Calculated properties

DFT-PBE predicts that ScGaSi$_{2}$O$_{7}$ [C2] has a formation energy from the elements of -2.71 eV/atom. DFT (LDA) gives t-hafnium oxide (+2.25% (001) biaxial strain) an E(ε) − E(0) of 20.30 meV/atom and a half-trace of the in-plane stress tensor (compression negative) of 13.67 GPa. PBE+U gives Li$_{2}$CoGaF$_{7}$ [Imma] a cell volume per atom of 12.1 Å^3/atom. GFN1-xTB (tight binding) gives CoNi$_{3}$Si$_{8}$ [Pmmm] (-2% (001) biaxial strain) an E(ε) − E(0) of 5.017 meV/atom and a half-trace of the in-plane stress tensor (compression negative) of -2.829 GPa.